Calculated properties

F6LiMgMo (space group P-31c) was studied in r2SCAN+U, where its nearest-neighbour Li–F distance equals 2.01 Å, its nearest-neighbour Mg–F distance equals 2.01 Å and its nearest-neighbour Mo–F distance equals 2.07 Å.
Within r2SCAN+U, rhombohedral PuNiF<sub>6</sub> (space group R-3) is found to have a volume magnetization μ<sub>0M</sub> of 0.20 T.
Within r2SCAN meta-GGA, orthorhombic MnYC<sub>2</sub> (space group Cmcm) is found to have an elastic stiffness C11 of 488 GPa, an elastic stiffness C12 of 67.4 GPa, an elastic stiffness C13 of 92.9 GPa, an elastic stiffness C22 of 304 GPa, an elastic stiffness C23 of 59.6 GPa and an elastic stiffness C33 of 363 GPa.
Within r2SCAN meta-GGA, Lu3CuO6 (space group P-1) is found to have a conduction-band effective mass of 1.90 m_0.
ZnAl2Se3S (space group P1) was studied in r2SCAN meta-GGA, where its absolute value of the nuclear quadrupole coupling constant of sulfur equals 13.7 MHz and its highest zero-field quadrupole resonance frequency of the S nuclei equals 6.87 MHz.
Within r2SCAN+rVV10, orthorhombic Bi<sub>2</sub>GaRbCs<sub>2</sub> (space group Ibam) is found to have a conduction-band effective mass of 0.12 m_0.
Within r2SCAN meta-GGA, monoclinic Y<sub>3</sub>PO<sub>3</sub> (space group C2/m) is found to have a Bader partial charge averaged over Y sites of 2.11 e, a Bader partial charge averaged over P sites of -1.94 e and a Bader partial charge averaged over O sites of -1.46 e.
Within r2SCAN+rVV10 shifted to the HSE06 gap, orthorhombic C<sub>4</sub>H<sub>5</sub>N (space group Pnma) is found to have an energy at which direct absorption first reaches 1 per micrometre of 5.45 eV, a calculated absorption onset relative to the band gap of 0.26 eV, an energy at which direct absorption first reaches 10 per micrometre of 5.63 eV, a direct absorption coefficient at 589 nm of 0.00 per μm and an ideal PCE at 0.5 μm absorber thickness (direct transitions only) of 0.0 %.
rhombohedral Al<sub>2</sub>Ta<sub>2</sub>Ti<sub>3</sub> (space group R-3m) was studied in r2SCAN meta-GGA, where its N(E<sub>F</sub>) equals 0.85 per eV per atom.
Within r2SCAN meta-GGA, tetragonal Au<sub>6</sub>PdCa (space group P4/mmm) is found to have a N(E<sub>F</sub>) of 0.35 per eV per atom.
Within r2SCAN+U, monoclinic CrCaSi<sub>2</sub>O<sub>6</sub> (space group C2/c) is found to have a volume of 12 Å3/atom.
tetragonal Ga<sub>4</sub>CoSc<sub>5</sub> (space group P4/mmm) was studied in r2SCAN meta-GGA, where its shear modulus of elasticity equals 36.8 GPa, its Young modulus equals 96.9 GPa, its Poisson ratio equals 0.31, its mass per unit volume equals 5.17 g/cm^3, its incompressibility K equals 86.9 GPa and its A<sub>U</sub> equals 8.2.